DFT results

Formula & Symmetry & Case & Theory & Remark & Surface energy [J/m²] \\
\hline
trigonal TaZrCN(11-20) surface & #156 & d_slab = 7.9 Å & PBE & - & 2.92 \\
monoclinic SnGe2Te3(010) surface & #8 & d_slab = 4.3 Å & PET-OMAD-S (machine-learned potential) & doubtful & 0.26 \\